| compound | space group | case | theory | remark | volume per atom [A^3/atom] |
|---|---|---|---|---|---|
| HfZr2S6 | P-31m | - | r2SCAN+D3(BJ) | - | 22.6 |
| Ba2Sr2Zn4Si3Ge | I4mm | - | GAM | - | 25.0 |
| zinc-blende beryllium selenide | - | - | AFQMC | - | 16.9 |
| chalcopyrite zinc silicon diphosphide | I-42d | - | WC | - | 19.1 |
| MoMn2Al | Fm-3m | -3% biaxial strain in the (001) plane | rVV10 | - | 12.6 |
| Ca2HfVN4 (calcium hafnium vanadium nitride) | P2/m | - | HSE06 hybrid DFT | doubtful: a missing or small moment may come from starting with too little spin, or none | 11.8 |
| CaTiZnGa | F-43m | - | MACE-MPA-0 (machine-learned potential) | - | 19.5 |
| AgCuGa2S2Te2 | C2 | - | DFT (PBEsol) | - | 23.6 |